Computed values

We ran HSE06 hybrid DFT on RbPu2Cl7 in Cmmm and found that its theoretical band gap is 3.4 eV.
When Sn₃ZnLa₅ in P6₃/mcm is calculated with r2SCAN meta-GGA, the theoretical band gap is 0.0 eV.